Within PET-OMat-S (machine-learned potential), Sc2AsPO8 in No. 119 (+0.75% (001) biaxial strain) is found to have a volume of 11.5 Å³/atom.
Ga2In5PAs6 in No. 160 was studied in GFN1-xTB (tight binding), where its volume equals 26.1 Å³/atom.